At the ωB97M-V//ωB97X-D3(BJ) level, the gas-phase dissociative ionization e⁻ + SiCpF2 → SiF2 + Cp⁺ + 2 e⁻ (remark: not checked against measurements) shows a thermochemical onset at 0 K of 9.14 eV.

At the B2GP-PLYP-D3(BJ)//ωB97X-D3(BJ) level, F⁻ production by DEA to gas-phase SiHF2Cl with SiHFCl as the neutral fragment (remark: not checked against measurements) shows a thermochemical onset at 0 K of 3.42 eV.

At the ωB97M-V//ωB97X-D3(BJ) level, the gas-phase electron-impact dissociative ionization e + SnF3Cl → SnF3⁺ + Cl + 2e (remark: not checked against measurements) shows a thermochemical onset at 0 K of 13.69 eV.

At the B2GP-PLYP-D3(BJ)//ωB97X-D3(BJ) level, the gas-phase electron-impact dissociative ionization B(CF3)3 + e⁻ → CF3⁺ + B(CF3)2 + 2e⁻ (remark: not checked against measurements) shows a thermochemical onset at 0 K of 13.29 eV.